compound, symmetry, system, method, remark, result, observed
intermetallic TiW7(100) surface, Im-3m, "outermost layer a half layer of W, subsurface TiW3", r2SCAN, -, direction-averaged surface stress (tensile positive) 2.7 N/m, -
MgZnSeS, R3m, Cr_Mg center, r2SCAN with HSE06 band edges, -, emission bandwidth at 300 K for electron capture by a center of charge +1 0.38 eV, -
La4IrSe2S(10-1) surface, P2/m, "outermost layer La2IrSe, subsurface La2SeS and, on the other side, outermost layer La2SeS, subsurface La2IrSe", r2SCAN+rVV10, -, average surface energy 0.78 J m⁻²; average isotropic surface stress (positive = tensile) 1.0 N/m, -
GaGeO3(0001) surface, P-31m, "outermost layer Ge, subsurface 3 O, from the bulk band edges", r2SCAN, -, conduction band minimum below the vacuum level 3.55 eV, -
4H-carborundum, -, C_Si–Cl_C, HSE06, C_Si–Cl_C can rearrange into a lower defect, (3+/2+) level relative to the valence band maximum 0.92 eV; (3+/2+) level's depth below the conduction band minimum 2.22 eV; (2+/+) level relative to the valence band maximum 2.00 eV; (2+/+) level's depth below the conduction band minimum 1.14 eV; (+/0) level relative to the valence band maximum 2.63 eV; donor ionization energy (+/0) 0.51 eV, -
GaCrTaO6 (gallium chromium tantalum oxide), P42nm, -, r2SCAN, -, magnetisation μ0M 0.25 T, -
Gd2S3-type yttrium sesquioxide(100) surface, -, "outermost layer O, subsurface 2 O, from the bulk band edges", HSE06, -, conduction band minimum below the vacuum level 2.83 eV, Y2O3 (Ia-3): electron affinity = 1.84 eV
beta-gallium sesquioxide, C2/m, N_O–H_i, HSE06, N_O–H_i(+5) may not be converged, total magnetisation (charge state +5) 1 Bohr magnetons, -